Within transition-state theory on rev-vdW-DF2//r2SCAN+rVV10, the reaction O-H* + NiCp2 → O-Ni(C5H5)* + CpH (NiCp2 = bis(cyclopentadienyl)nickel) at a full inhibitor layer of (dimethylamino)trimethylsilane (bound by SiMe3(NMe2) + H* → SiC3H9* + C2H7N; 2.8 per nm²), less one molecule per cell, on amorphous SiO2 with 4.1 OH/nm² (lateral cell area 1.45 nm², under 10 Pa of gas) (remark: not checked against measurements; one patch of a glass that a learned potential made; the slab has a lower form; with estimated vibrations) is found to have an activation energy of the reaction from the adsorbed state, from the local Arrhenius slope at 250 °C of 1.29 eV, a log10 of the forward rate constant from the adsorbed state (s⁻¹) at 250 °C of -0.7, a log10(k_−1/s⁻¹) for the reverse step at 250 °C of 2.7, an E_a for desorption of the gaseous product (Arrhenius, 250 °C) of 0.94 eV, a log10 of the rate coefficient for desorption of the gaseous product in s⁻¹ at 250 °C of 7.6 and a log10 of the reactive sticking coefficient at 250 °C of -11.8.